Calculated properties

According to DFT (r2SCAN), SnNi<sub>2</sub>Sc<sub>2</sub> (P4/mbm) has a ρ<sub>calc</sub> of 6.43 g/cm3, a formation energy with respect to competing phases of 8 meV/atom, a cohesive energy of 4.72 eV/atom and a total DOS at the Fermi energy of 0.69 per eV per atom.